First-principles data

## SrRh2Sb2 (P4/nmm)
DFT-r2SCAN results
mean Bader basin volume (Sr): 18.6 Å³
mean Bader basin volume (Rh): 22.1 Å³
mean Bader basin volume (Sb): 23.9 Å³

## HfZrMnRh (P4mm)
DFT-r2SCAN results
interband ε2 (0.5 eV): 73
interband ε2 (0.75 eV): 59
interband ε2 (1 eV): 39
interband ε2 (1.25 eV): 33
interband ε2 (1.5 eV): 25
interband ε2 (2 eV): 21